Calculated properties

According to PBE+D3(BJ), a neutral molybdenum monovacancy (next to 3 S and 3 Se) in Mo2S3Se (P-3m1, no. 164) (pure-element reservoirs, 36-atom supercell) has a formation energy of 5.75 eV.

At the PET-OMAD-S (machine-learned potential) level, a neutral nitrogen monovacancy in CHfNZr (R3m, no. 160) (pure-element reservoirs, 28-atom supercell) shows a formation energy of 3.67 eV.

According to DFT-PBE, neutral interstitial nitrogen in FeSi-type CoSi (Si-rich limit, 32-atom supercell) (remark: doubtful) has a formation energy of 2.97 eV.

At the DFT (LDA) level, a neutral tellurium monovacancy in NiTe2 (Pa-3, no. 205) (Te-rich limit, 24-atom supercell) (remark: doubtful: it includes the strain energy of another functional's geometry) shows a formation energy of 1.93 eV.